Computed values

Within hybrid DFT (HSE06), the (100) surface of YOF (space group Pnma) (ending in F over Y, from the bulk band edges) is found to have an ionization energy of 6.37 eV. The (110) surface of rock-salt TmAs (space group Fm-3m) (ending in half a plane of TmAs over TmAs) was studied in DFT (r2SCAN), where its surface energy equals 1.22 J/m2. A (010)-oriented surface of La2ScRhO6 (space group P21/c) (2 O termination above La, from the bulk band edges) was studied in DFT (r2SCAN), where its ionization energy equals 4.75 eV. Within r2SCAN+U, a neutral v_{Ca} center in perovskite CaMoO3 (calcium chemical potential at its upper limit) is found to have a change of net moment of 2 μB. Within r2SCAN with HSE06 band edges, CdGaAsS (space group R3m) is found to have a p type limit above valence band of 0.06 eV and a n type limit below conduction band of -0.51 eV. Within DFT (r2SCAN), the (101) surface of Ba4Mo3O10 (space group I4/mmm) (ending in O over Ba, O, Ba and O) is found to have a work function of 2.08 eV. A (101)-oriented surface of BaCuSeF (space group P4/nmm) (Ba termination above CuF, from the bulk band edges) was studied in DFT (r2SCAN), where its electron affinity equals 0.43 eV. The v_{N}–B_{N} complex in hexagonal boron nitride was studied in hybrid DFT (HSE06) (remark: B_N–v_N(-2) has rearranged away from the named sites; shallow levels aren't counted), where its lowest stable charge equals -2 e. A F_{O} center in wurtzite zinc monoxide (space group P63mc) was studied in r2SCAN with HSE06 band edges (remark: further charges may be stable), where its transition level below conduction band (+1/0) equals 0.03 eV. As on Se's site in BaSe2 (space group C2/c) was studied in r2SCAN+rVV10 with HSE06 band edges, where its unpaired electrons (charge +1) equals 0.00, its unpaired electrons (charge 0) equals 1 and its unpaired electrons (charge -1) equals 0.00. Within r2SCAN+rVV10, a random alloy of SnSe1.741Te0.259 (space group P-3m1) is found to have a mean nearest neighbour distances (Sn–Se) of 2.72 Å and a mean nearest neighbour distances (Sn–Te) of 2.90 Å. Within r2SCAN with HSE06 band edges, a Mg_{Na} center in NASICON-type NaHf2(AsO4)3 (optimal growth conditions for forming the defect) is found to have a formation energy with Fermi level at valence band top (charge +1) of -1.88 eV, a formation energy with Fermi level at valence band top (charge 0) of 2.75 eV and a formation energy with Fermi level at valence band top (charge -1) of 6.57 eV.